First-principles data

With DD-RSH-CAM, we obtain for a silicon dopant on a germanium site (SiGe) in ordered GeSe0.25S0.75 (space group P-1) (an ordered alloy, on the 2i site with 3 S neighbours at a mean 2.44 Å) a distance from the Si atom to its nearest neighbour, S (charge +1) of 2.21 Å and a displacement of the Si atom from the lattice site (charge +1) of 0.20 Å.
Calculations on Si on Ge's site in Ge4Se3S (space group P-1) (an ordered alloy, on the 2i site with 1 S + 2 Se neighbours at a mean 2.53 Å) with HSE06 yield a distance from the Si atom to its nearest neighbour, S (charge 0) of 2.30 Å and a displacement of the Si atom from the lattice site (charge 0) of 0.09 Å.